Formula	Space group	Functional	Result
Rb4KI5	Immm	TPSSh	theoretical smallest direct gap 5.012 eV
Y2Pt5Si2	P4/mmm	r2SCAN	formation energy -1.18 eV per atom